Calculated properties

We ran r²SCAN on Al1 B2 Fe5 Mn2 (P4/mbm) and found that its bulk resistivity times mean free path along the axis where the product is largest is 63.9 ×10⁻¹⁶ Ω m² and its charge-current spin polarization P_j is 100 %.

When Hf3 Nb1 Zn4 (P4/mmm) is calculated with r²SCAN, the bulk resistivity times mean free path along the axis where the product is largest is 54.6 ×10⁻¹⁶ Ω m².